Q: What does r²SCAN+SOC give for monoclinic ZnTlNaS2 (No. 12)?
A: The V/N is 24 Å^3/atom.

Task: estimate the LDA result for cubic ordered Hf0.5Ti0.5Mo (No. 225).
Answer: V/N 16 Å^3/atom